First-principles data

- RuBi$_2$ (Pnnm, No. 58): SCAN calculated band gap 0.0 eV
- Mn$_2$RhSe$_4$ (C2/m, No. 12), spins 120° spiral: HSE06 largest local spin magnetic moment μ$_{spin}$ 3.966 Bohr magnetons
- Ga8Se5S3 (P3m1), at 1 GPa: HSE06+D3 calculated band gap 2.0 eV
- In$_2$Ga$_3$P$_5$ (Imm2, No. 44): PBEsol longitudinal wave speed c$_L$ in a polycrystal 5.464 km/s, S-wave velocity of the polycrystalline material 3.099 km/s, Debye temperature from elastic constants 365.6 K
- PtPdSb4 (R-3m): PBEsol volume 23 Å³ per atom
- ZrMoS$_2$Te$_2$ (P3m1, No. 156): r2SCAN+D3(BJ) formation enthalpy -0.9 eV atom⁻¹
- Ag$_2$Cu$_4$Al (R3m, No. 160): PET-OMat-S (machine-learned potential) elastic stiffness constant C$_{44}$ 30.07 GPa, isotropic Poisson ratio (VRH) 0.373, longitudinal wave speed c$_L$ in a polycrystal 4.329 km/s, S-wave velocity of the polycrystalline material 1.948 km/s, Debye temperature from elastic constants 270.2 K
- 8H-SiC (P63mc), +5.4% shear strain between [11-20] and [1-100]: LDA median of the optical transition energies 7.246 eV
- Rb2InGaAs2O (Cm): HSE06 lattice constant a 12.64 Å, lattice constant b 4.177 Å, cell length c 8.149 Å, theoretical density 4.678 g/cm³, average nearest-neighbor distance 2.459 Å, β (conventional cell) 120.7 deg
- Hf$_2$Ni$_3$CuGa$_2$ (P3m1, No. 156): r2SCAN volume 14 Å³ per atom
- ZrNb$_2$C$_2$ (Immm, No. 71): PBEsol volume 14 Å³ per atom
- MgHgZnTe3 (Imm2): r2SCAN volume 33 Å³ per atom
- Sc$_3$CoGa$_3$Ge$_2$ (P$\bar{6}$2m, No. 189), +1.5% uniaxial strain along [1-100], other dimensions held: AM05 density of electronic states g(E) within roughly 0.2 eV on either side of the Fermi level 0.333 states/eV per atom
- C7H8Te (P21): HSE12 calculated min. direct gap 3.939 eV
- Fe$_5$Sn$_2$Si (Cmmm, No. 65), +3% uniaxial strain along [010]: PBEsol (remark: not the ground state) lattice constant a 5.700 Å, lattice constant b 12.41 Å, cell length c 5.702 Å, theoretical density 8.973 g/cm³, average nearest-neighbor distance 2.473 Å, minimum first-shell coordination distance d$_{min}$ of Sn 2.656 Å
- LuCuCdAs$_2$ (P3m1, No. 156): PET-MAD-S 1.6 (machine-learned potential) elastic stiffness constant C$_{44}$ 11.57 GPa, isotropic Poisson ratio (VRH) 0.332, longitudinal wave speed c$_L$ in a polycrystal 3.589 km/s, S-wave velocity of the polycrystalline material 1.799 km/s, Debye temperature from elastic constants 216.0 K
- MnP2 (P6/mmm): PBEsol (remark: not the ground state) theoretical density 4.996 g/cm³, average nearest-neighbor distance 2.464 Å, lattice constant a 4.249 Å, cell length c 2.484 Å, average P-site bond length (3 nearest neighbors) 2.453 Å
- Ti$_2$NiZn$_5$ (I4/mmm, No. 139), +0.5% biaxial strain in the (110) plane: r2SCAN density of electronic states g(E) within roughly 0.2 eV on either side of the Fermi level 0.653 states/eV per atom, elastic strain energy 0.255 meV/atom, avg. in-plane stress (+ = tension) 0.622 GPa
- V$_4$Mo$_3$Ru$_2$ (P$\bar{3}$m1, No. 164): r2SCAN formation enthalpy -0.2 eV atom⁻¹
- Zn4Si3GeO12 (P-1), at 5 GPa: DSH calculated band gap 6.8 eV
- CuGeAsSe (R3m, No. 160): revTPSS (remark: doubtful: it includes the strain energy of another functional's geometry) formation enthalpy -0.1 eV atom⁻¹
- TaNb$_2$Ru$_8$Co (Cm, No. 8): MACE-MPA-0 (machine-learned potential) volume 15 Å³ per atom
- IrCu$_7$ (P$\bar{6}$m2, No. 187): SevenNet-0 (machine-learned potential) Voigt–Reuss–Hill shear modulus 28.03 GPa, E$_{Hill}$ 78.31 GPa, elastic stiffness constant C$_{11}$ 186.0 GPa, elastic stiffness constant C$_{12}$ 121.1 GPa, elastic stiffness constant C$_{13}$ 66.64 GPa, elastic stiffness constant C$_{33}$ 257.2 GPa
- HfSn4Se10 (P-3m1), +0.75% biaxial strain in the (0001) plane: r2SCAN+D3(BJ) effective mass of electrons 0.48 m_e